{"compound": "non-crystalline Ga-Zn oxide of metal composition Ga:Zn = 5:1", "system": "60 Ga atoms, defect-free quenched configuration #6", "method": "LAK on r2SCAN geometries", "remark": "such values missed their lab check; a learned potential made the glass", "mean absolute ⁷¹Ga NQCC (C_Q) over all Ga nuclei [MHz]": 15.6, "magnitude of the ⁷¹Ga quadrupole coupling constant C_Q averaged over the 43 atoms with 4 O nearest neighbors [MHz]": 16.4, "magnitude of the ⁷¹Ga quadrupole coupling constant C_Q averaged over the 14 atoms with 5 O nearest neighbors [MHz]": 12.1, "magnitude of the ⁷¹Ga quadrupole coupling constant C_Q averaged over the 3 atoms with 6 O nearest neighbors [MHz]": 19.6}